Simulation summary

## V-Cr-Rh-Ni compound VCr5RhNi [Pmm2]
PBEsol results
net magnetic moment μ: 0.08 μ_B/atom

## Nb4WMo3 [P4/mmm]
r2SCAN results
lattice parameter along the a axis: 3.219 Å
lattice parameter c: 12.91 Å
calculated density: 10.47 g/cm³
mean nearest-neighbor separation: 2.788 Å

## Cr-Ir compound Cr2Ir [C2/m]
PBEsol results
atomic volume: 12.2 Å3/atom

## ZrTe2 [R-3m]
rev-vdW-DF2 results
atomic volume: 31.0 Å3/atom

## CaSnN2 (calcium tin nitride) [Pmmn]
PBEsol results
frequency of the lowest Γ-point optical mode (negative values denote imaginary frequencies): 59.71 cm-1

## La4SiO8 [C2/m]
PBEsol results
atomic volume: 16.0 Å3/atom

## HfNi3Si4 (hafnium nickel silicide) [Pm]
MS2 results
remark: doubtful: it includes the strain energy of another functional's geometry
ΔH_f: -0.30 eV/atom

## ordered GeTe0.5S1.5 [C2], +1% strain along the [010] axis, no transverse cell relaxation
PBEsol results
E_onset (α = 10 μm⁻¹): 2.041 eV
reflectivity R(λ = 589 nm): 33.70 %
real refractive index (589 nm): 3.665
k (589 nm): 0.589
real refractive index (193 nm): 1.938
k (193 nm): 1.915

## ThZrTiO6 (thorium zirconium titanium oxide) [Cm]
HSE06+BSE results
remark: doubtful
binding energy of the lowest zero-momentum exciton: 0.884 eV
lowest bright exciton energy: 4.244 eV
refractive index at 589 nm including excitonic effects: 2.216

## Lu-Ni-Ga-Al compound LuNi4Ga2Al [R-3m], (10-10)-plane biaxial strain: -1%
PBEsol results
average DOS within approximately ±0.2 eV of the Fermi level: 0.502 states/eV per atom
energy difference ΔE with respect to the unstrained lattice: 1.551 meV atom⁻¹
mean biaxial stress (tension positive): -1.830 GPa

## Ag-Au-Ni-Sn compound AgAuNiSn [P3m1], under 5 GPa
r2SCAN results
volumetric strain: -4.910 %

## Pd-Al compound PdAl2 [Fm-3m]
r2SCAN results
C44: 43.05 GPa
Poisson's ratio (Voigt–Reuss–Hill average): 0.357
longitudinal acoustic velocity (polycrystalline average): 5.771 km/s
shear sound speed (polycrystalline): 2.723 km/s
Debye temperature (elastic): 354.0 K